Simulation summary

a-InGaZnO4, 10 O atoms (those within 4 Å of the defect) at interstitial H (charge -1; as H on metal; nearest metals Zn at 1.8 Å, Ga at 1.8 Å, In at 2.1 Å, In at 2.7 Å and Zn at 3.1 Å) / r²SCAN (remark: not checked against measurements; a learned potential made the glass; usually not the lowest form at this charge; without the cell's charged background, about 0.2 eV higher per unit of positive charge) / mean initial-state O 1s binding-energy shift (relative to the same atoms without the defect) -0.14 eV